DFT results

SevenNet-l3i5 (machine-learned potential) run on SrCa₃ (space group No. 221) finished: bulk modulus = 14 GPa
PET-OMAD-S (machine-learned potential) run on In₈PN₃As₄ (space group No. 160) finished: bulk modulus = 69 GPa
MACE-MPA-0 (machine-learned potential) run on rock-salt PbSe finished: bulk modulus = 44 GPa; vs measured: bulk modulus = 47.7 GPa (cubic, from single-crystal elastic constants)
PET-OMAD-S (machine-learned potential) run on In3P2As (space group I-4m2) finished: bulk modulus = 61 GPa
PET-OMAD-S (machine-learned potential) run on Pb₃S₂Se (space group No. 139) finished: bulk modulus = 51 GPa
DFT-LDA run on YBiI₆ (space group No. 146) finished: bulk modulus = 13 GPa
PET-OMat-S (machine-learned potential) run on MgCo₆Si₄Ge₂ (space group No. 156) finished: bulk modulus = 171 GPa
DFT (PBEsol) run on HfTiN (space group No. 65) finished: bulk modulus = 211 GPa
PET-OMat-S (machine-learned potential) run on TaW₂C₃ (space group No. 187) finished: bulk modulus = 343 GPa
SevenNet-l3i5+D3(BJ) (machine-learned potential) run on LaY2ScO6 (space group R3) finished: bulk modulus = 132 GPa
PET-MAD-S 1.6 (machine-learned potential) run on AgCu2Sn (space group Pmmn) finished: bulk modulus = 100 GPa
EAM (force field) run on Fe₂PtNi₉ (space group No. 123) finished: bulk modulus = 176 GPa